First-principles data

## TaC (tantalum monocarbide) (Fm$\bar{3}$m, No. 225), vacancy-assisted calcium migration, on the Ta sublattice, in a pair with one Ta vacancy
RPBE on r2SCAN geometries results
remark: the same calculation in r2SCAN missed its lab check; a saddle isn't fully relaxed
Q at fixed vacancy concentration: 5.38 eV

## ZrSi$_2$ (zirconium disilicide) (Cmcm, No. 63), rhenium substituting for silicon, lowest-energy inequivalent site, rich limits bounded by the elemental phases or spontaneous vacancy formation, competing compounds not considered
RPBE on r2SCAN geometries results
remark: not checked against measurements
defect formation energy of dissolved Re, Zr-rich chemical potentials, bulk Re reference: 1.31 eV
defect formation energy of dissolved Re, Si-rich chemical potentials, bulk Re reference: 2.14 eV

## Ge(100)-p(2×2) + 6.3 S/nm², adsorbed on the bare buckled-dimer surface, reaction H2S(g) → S(surface) + H2(g), lateral cell area of 1.28 nm²
RPA@PBEsol//r2SCAN+rVV10 results
remark: r2SCAN+rVV10 missed its lab check on metals; a rebuilt layer, which a real surface needn't reach
average reaction energy from zero to this coverage: -0.96 eV

## Pca2₁ Hf$_{0.5}$Zr$_{0.5}$O$_2$ with Sr on 6.25% and Nb on 12.5% of the cation sites, cell relaxed to zero stress, single Hf$_{13}$Zr$_{13}$Nb$_4$Sr$_2$O$_{64}$ SQS, lowest-energy polarization inversion path found with no imposed uniformity, 32 f.u.
LDA results
remark: not checked against measurements; its saddle is one of uniform reversal
activation barrier for ferroelectric switching: 24.3 meV per formula unit